DFT results

Crystal, Symmetry, Functional, Result
ScZn₃, #194, r2SCAN+rVV10, net moment 0.00 μB/atom
Nb3Cr3N, Fd-3m, "PBEsol+DMFT at 600 K with a fixed double counting, paramagnetic", "paramagnet's gap by DMFT 0.0 eV; mass enhancement by DMFT 1.25; electronic heat capacity coefficient γ by DMFT, per formula unit 26.1 mJ/(mol K²); instantaneous local moment by DMFT 2.061 μB; lasting local moment by DMFT 0.35 μB"
MgCdZn2S4, I-42m, G₀W₀@HSE06, least direct gap by G0W0 from HSE06 3.92 eV; excess of the least direct gap over the band gap by G0W0 from HSE06 0.00 eV
KFe4Si3O12, P1, derived from the RPA on the spins' coupling (on r2SCAN+U's orbitals), lead of the best antiparallel order over parallel spins by the RPA 65 meV per magnetic atom